Simulation summary

kyanite (Al₂SiO₅), indium substitutional on aluminum (site 2 of 4), 1 out of 8 by GGA-PBEsol (remark: doubtful: the cell isn't fully relaxed) -> calculated widest gap in the density of states around EF 4.782 eV, calculated ε(lowest unoccupied) − ε(highest occupied) 4.782 eV [observed: undoped Al2SiO5 (kyanite, P-1): band gap = 9.4 eV (300 K, normal-incidence specular reflectance)]